{"compound": "EuGe2-type BaSi2", "system": "-4.5% biaxial strain in the (0001) plane", "method": "PET-MAD-S 1.6 (machine-learned potential)", "lowest optical phonon frequency at Γ (imaginary shown as negative) [1/cm]": 134.7}
{"compound": "AuZn2", "space_group": "I4/mmm", "method": "GGA-PBEsol", "density of states within about 0.2 eV of the Fermi energy [states/eV per atom]": 0.260, "avg. Fermi velocity v_F [10⁵ m/s]": 11.96}
{"compound": "Mo4S5Se3", "space_group": "Cm", "method": "GFN1-xTB (tight binding)", "remark": "doubtful: it relaxed to a cell whose proportions differ from the given one's by over 8%", "hole effective mass (harmonic mean over directions) [m0]": 1.191}
{"compound": "In4C2Sn", "space_group": "R3m", "method": "vdW-DF-C09", "density of states within about 0.2 eV of the Fermi energy [states/eV per atom]": 0.294}